Calculated properties

Cd8SSeTe6 [Cm], neutral Cd-on-Te antisite (site 6 of 6), 32-atom cell, from the pure elements / HSE06 (remark: doubtful: it includes the strain energy of another functional's geometry) / E_f 3.34 eV
aluminum sulfide [C2/m, monoclinic], point defect V(S)[0] (site 2 of 3), Al-rich case, periodic cell with 60 atoms / HSE06 (remark: doubtful: it includes the strain energy of another functional's geometry) / E_f 1.90 eV
Y4Se5Te [C2/m, monoclinic], point defect Te(Se)[0] (site 2 of 3), 30-atom supercell, elemental reference states / r²SCAN+rVV10 / E_f 0.83 eV
Ga5N2As3 [C2, monoclinic], point defect V(Ga)[0] (site 3 of 3), 30-atom supercell, elemental reference states / r²SCAN+D3(BJ) (remark: doubtful: it includes the strain energy of another functional's geometry) / E_f 3.76 eV
Y2IrNiB2N2 [P-4m2, tetragonal], point defect B(Ni)[0], 32-atom supercell, elemental reference states / PET-OMat-S (machine-learned potential) / E_f 1.93 eV
Mo4SSe4Te3 [Cm], neutral Mo-on-Te antisite (site 1 of 3), 24-atom cell, from the pure elements / HSE06 (remark: doubtful: it includes the strain energy of another functional's geometry) / E_f 4.17 eV
palladium tin sulfide (PdSnS) [Pca21, orthorhombic], point defect Sn(i)[0], 24-atom supercell, elemental reference states / PET-OMat-S (machine-learned potential) / E_f 3.13 eV
H-type lanthanum disilicate, point defect V(La)[0] (site 2 of 4), 44-atom supercell, elemental reference states / r2SCAN / E_f 15.09 eV
intermetallic Mg8Pt2Bi3 [Cmmm, orthorhombic], point defect Mg(Pt)[0], 26-atom supercell, elemental reference states / r2SCAN / E_f 3.36 eV
magnesium zinc selenide (MgZn6Se7) [R3m, rhombohedral], point defect V(Se)[0] (site 2 of 7), 42-atom supercell, elemental reference states / r2SCAN / E_f 3.84 eV
Zn4S3Te [Amm2, orthorhombic], point defect V(S)[0] (site 1 of 2), 32-atom supercell, elemental reference states / HSE06 / E_f 3.35 eV
α-lithium nitridovanadate, neutral vanadium on the Li site (next to 4 Li, 4 N and 2 V), 48-atom supercell, elemental reference states / mBEEF (remark: doubtful: it includes the strain energy of another functional's geometry) / E_f 2.06 eV